Simulation summary

compound & space group & system & functional & remark & result \\
\hline
substrate-free HfO2 film 6 cation layers thick, cut parallel to the (001) plane of the monoclinic P21/c crystal & - & unpassivated slab, 2×1 in-plane supercell, 2 Sm in place of Hf and 1 missing O per 53 Å², dopants in the second cation plane & r2SCAN on r2SCAN+rVV10 geometries & the same calculation in r2SCAN+rVV10 missed its lab check; includes a move of the O vacancy to the surface; the doped film is only metastable with the dopants in the middle & dopant segregation energy referenced to the mid-film site, negative when segregation is favored -0.373 eV per Sm \\
Hf0.25Zr0.75O2 (polar orthorhombic Pca2₁) doped with Y on 12.5% of the cation sublattice and charge-balanced by vacancies on 3.12% of O sites & - & stress-free, Zr21Hf7Y4O62 SQS supercell, one configuration & LDA & not checked against measurements; a more distorted form of the stress-free polar phase is lower & computed energy band gap (counting any defect levels) 3.61 eV \\
amorphous multicomponent oxide with In, Ga and Zn cations in a mole ratio of 2:3:1 & - & O atom (neighbours Ga at 1.87 Å (which has 4 O), In at 2.09 Å (4 O), In at 2.14 Å (5 O); 2.57 Å from the defect) at an O vacancy with one H 3.3 Å away (charge 0; as H on metal; the missing O was bonded to 2 In, 1 Ga and 1 Zn; the metals nearest to the vacant site are In at 1.9 Å, In at 2.0 Å, In at 2.6 Å, In at 2.8 Å and Ga at 3.4 Å) & LAK on r2SCAN geometries & not checked against measurements; a learned potential made the glass; this form is never the stable one in HSE06 & ¹⁷O a_iso -64.1 MHz; principal ¹⁷O HFCC (smallest in magnitude) -50.5 MHz; principal ¹⁷O hyperfine coupling constant of intermediate magnitude -50.9 MHz; ¹⁷O hyperfine principal value (largest in magnitude) -90.9 MHz \\
amorphous multicomponent oxide with In, Ga and Zn cations in a mole ratio of 1:3:6 & - & Ga atom (bonded to 4 O; 3.06 Å from the defect) at an O vacancy holding two H (charge +2; as one H on metal and a hydroxyl; the missing O was bonded to 1 Ga and 3 Zn; nearest metals Ga at 1.6 Å, Zn at 2.1 Å, Zn at 2.1 Å, Zn at 2.6 Å and In at 3.4 Å) & HSE06 on r2SCAN geometries & such values missed their lab check; a learned potential made the glass & ⁷¹Ga quadrupolar coupling constant C_Q -19.4 MHz \\
clean β-Ga2O3 (010) surface & - & ordered monolayer of the sulfonic acid C18H38O3S (R-SO3H → RSO3* + H*, R = octadecyl, H* on a surface anion), 4.37 molecules/nm², 3 per cell & r2SCAN+rVV10 on rev-vdW-DF2 geometries & this kind of calculation missed its lab check; such changes were mostly too negative & work function change upon coating (vacuum level shift, no band bending) -1.17 eV \\
tetragonal GeO2 & - & Rh dopant on a Ge site & G0W0 from r2SCAN + r2SCAN relaxation energies & less sure for a partly filled d or f shell; the host's gap may be too narrow; not converged with the cell's size; not checked against measurements & (0/1-) defect level above the top of the valence band 2.45 eV \\
amorphous In-Ga-Zn oxide (In:Ga:Zn = 2:1:3) & - & O atom (neighbours Zn at 1.89 Å (which has 3 O), Zn at 1.89 Å (4 O), In at 2.00 Å (5 O); 2.52 Å from the defect) at an O vacancy holding one H (charge -1; as H on metal; the missing O was bonded to 2 In and 2 Zn; nearest metals Zn at 1.7 Å, In at 1.8 Å, Zn at 2.0 Å, In at 2.4 Å and In at 3.5 Å) & r2SCAN & such values missed their lab check; a learned potential made the glass; it may ionize in a larger cell; metals trap two of the electrons, and in HSE06 such forms are almost never as stable as charge +1 & ¹⁷O quadrupolar coupling constant C_Q 4.65 MHz; quadrupole asymmetry parameter η 0.23 \\
Mo & Im-3m & F-S pair (F off-centre on a vacant Mo site and S on Mo's site), 108-site supercell & r2SCAN & this method missed its lab check on indium's pairs in Cu and Ag; may include binding to the vacancy beside F; the two sharing one site, which wasn't tried, may be lower & binding energy (most stable structure identified, positive for attraction and negative for repulsion) 1.281 eV \\
cubic Ag & #225 & single vacancy neighboring a N interstitial defect & PBEsol + defect scattering theory & - & dilute-limit defect resistivity per at.% 10.3 μΩ cm per at.% \\
hydroxylated anatase-phase TiO2 (001), terminal OH site density 4.7 per nm² & - & reaction O-Ti(OEt)3* + H2O → O-Ti(OH)(OEt)2* + EtOH (co-reactant's ligand exchange; following O-H* + Ti(OEt)4 → O-Ti(OEt)3* + EtOH; the grafted Ti is bonded to one O and one OH of the surface), slab model with a 1.28 nm² lateral cell & HSE06-D3(BJ)//r2SCAN+rVV10 & not checked against measurements & adsorption energy of the reactant before it reacts (negative values mean binding) -0.45 eV; reaction energy from separated reactants to separated products 0.27 eV; reaction energy excluding product desorption (separated reactants to adsorbed products) -0.57 eV; product desorption energy 0.85 eV \\
Si–O bond cleavage in Si(OSiH3)(OH)2-OH (a cluster model of SiO2) by aqueous F⁻ in the presence of NH4⁺ & - & reactants plus 3 explicit H2O, preformed etchant complex conc. 1 M, associative mechanism & PBE0-D3(BJ)/SMD//B3LYP-D4 & this method missed its lab check & relative Gibbs energy of the post-reaction complex (25 °C, separated reactants as zero) 12.1 kJ mol⁻¹ \\
yttrium-doped wurtzite ZnO (12.5% of the cation sites) with 6.25% compensating cation vacancies & - & stress-free, Zn39Y6O48 SQS supercell, one configuration & r2SCAN+rVV10 & this method missed its lab check & in-plane optical dielectric constant (perpendicular to c) 4.15; ion-clamped dielectric constant parallel to c 4.24 \\